{"compound": "MgGa2GeN4", "space_group": "I-42m", "system": "S-on-N substitution, on 1 of 20 sublattice sites", "method": "r²SCAN", "lattice constant a [Å]": 4.632, "lattice constant c [Å]": 8.940, "mean distance from the doped site to its 4 nearest neighbours [Å]": 2.301, "change in volume per atom [%]": 4.004}
{"compound": "scandium(III) bromide", "space_group": "R-3", "system": "two-dimensional structure, number of layers: 3", "method": "DFT-LDA", "calculated band gap [eV]": 2.89, "observed": "bulk ScBr3 (R-3): optical gap 3.5 eV (p to d band edge, approximate, optical absorption)"}
{"compound": "Pb2Sn2SSe3(110) slab", "space_group": "P4mm", "system": "14.9 Å thick layer", "method": "HSE", "electron affinity [eV]": 3.54}
{"compound": "yttrium sulfide (Y5S7)", "space_group": "C2/m", "system": "Se-on-S substitution (site 2 of 4), on 1 of 21 sublattice sites", "method": "rev-vdW-DF2", "density of states within about 0.4 eV of the Fermi level [states/eV per atom]": 0.175}
{"compound": "gallium bismuth selenide (Ga16BiSe15)", "space_group": "P3m1", "method": "rVV10", "remark": "doubtful", "largest spin moment on one atom [μB]": 0.077}
{"compound": "Pd2InSb", "space_group": "P-6m2", "system": "Ga substituting for Sb, 1 in 8", "method": "TPSS", "remark": "doubtful: it includes the strain energy of another functional's geometry", "substitution energy [eV]": 0.04}
{"compound": "zinc bismuth oxide (ZnBi2O6)", "space_group": "P-31m", "system": "(11-20) face, 10.9 Å thick layer", "method": "HSE", "calculated smallest direct gap [eV]": 2.058, "observed": "bulk ZnBi2O6 (trirutile, P42/mnm): band gap 1.53 eV"}
{"compound": "Ba2ScBiO2Te3", "space_group": "Cm", "method": "vdW-DF2", "remark": "doubtful: it includes the strain energy of another functional's geometry", "energy of mixing from Ba2Bi2O2Te3 and Ba2Sc2O2Te3 in the C2/m structure [meV/atom]": 6.070}